| Compound | Symmetry | Method | Remark | Transverse wave speed cT in a polycrystalline solid [km/s] | Debye temperature derived from elastic moduli [K] |
|---|---|---|---|---|---|
| Cr5Al | P4/mmm, no. 123 | GGA-PBEsol | doubtful | 4.247 | 613.6 |
| Mn2Co4Ga2C | I4/mmm, no. 139 | r²SCAN | doubtful: it relaxed to a cell whose proportions differ from the given one's by over 8% | 3.450 | 511.6 |